Computed values

Within PBEsol, monoclinic Cd6S2Se3Te in Pm, monoclinic (+0.8% strain applied along the [001] axis) (remark: doubtful: the gap is so narrow that the bands may be inverted) is found to have a mean electron effective mass of 0.06 m_e.

triclinic C9H7N3OTe in P-1, triclinic was studied in r2SCAN+D3(BJ), where its mean electron effective mass equals 3.29 m_e.

Within LDA, monoclinic C30H18 in P21/c, monoclinic (at 6 GPa) is found to have a mean electron effective mass of 1.34 m_e.

SrPdF6 in R-3m was studied in PBEsol (remark: doubtful), where its mean electron effective mass equals 1.33 m_e.

orthorhombic BSc3N4 in Imm2, orthorhombic was studied in revTPSS, where its mean electron effective mass equals 0.41 m_e.

Within SCAN+rVV10, cubic scandium silver sulfide Sc5AgS8 in F-43m, cubic is found to have a mean electron effective mass of 0.66 m_e.

Within revTPSS, rhombohedral Rb2SnSe2O8 in R-3m, rhombohedral is found to have a mean electron effective mass of 0.58 m_e.

tetragonal InB4PSb4 in I-4, tetragonal was studied in SCAN+rVV10, where its mean electron effective mass equals 0.34 m_e.

tetragonal Li5PO in P4/mmm, tetragonal was studied in HSE06, where its mean electron effective mass equals 0.47 m_e.

trigonal strontium lead telluride SrPb2Te3 in P-3m1, trigonal (at the lattice parameters of SrSn2Te3) was studied in HSE12, where its mean electron effective mass equals 0.19 m_e.

Within r2SCAN+D3(BJ), monoclinic W2ZrS5Te in Cm, monoclinic (remark: doubtful) is found to have a mean electron effective mass of 1.98 m_e.

tetragonal sodium cadmium tin selenide Na2CdSnSe4 in I-4, tetragonal was studied in PBEsol, where its mean electron effective mass equals 0.21 m_e.

monoclinic Tl4HClBr2 in P2/m, monoclinic (at the lattice parameters of Cs4HClBr2) was studied in r2SCAN-L (remark: doubtful), where its mean electron effective mass equals 0.64 m_e.

La2YAlO6 in R-3 was studied in PBEsol (remark: doubtful), where its mean electron effective mass equals 2.59 m_e.

monoclinic SnSi4C5 in Cm, monoclinic was studied in r2SCAN, where its mean electron effective mass equals 0.29 m_e.

orthorhombic silver zinc chloride Ag2ZnCl4 in Ama2, orthorhombic was studied in vdW-DF2, where its mean electron effective mass equals 0.37 m_e.

Within r2SCAN, triclinic Mg3ZnIn2P2N8 in P1, triclinic is found to have a mean electron effective mass of 0.29 m_e.

Within SCAN+rVV10, Hf2SnSSe5 in Cm (remark: doubtful: the gap is so narrow that the bands may be inverted) is found to have a mean electron effective mass of 0.44 m_e.

Within LDA, rhombohedral cadmium sulfide in R3m, rhombohedral (+1.5% strain applied along the [1-100] axis) is found to have a mean electron effective mass of 0.12 m_e. In the lab, unstrained CdS (phase not stated) shows an electron mass of 0.2 m_e (isotropic).

triclinic ZnGa2S2TeSe in P1, triclinic was studied in r2SCAN, where its mean electron effective mass equals 0.20 m_e.